Computed values

compound; symmetry; theory; remark; enthalpy of mixing ΔH_mix from the Fm-3m end members PbS and MgS [meV per atom]
MgPb3S4; Pm-3m; DFT (LDA); doubtful: it includes the strain energy of another functional's geometry; 108.0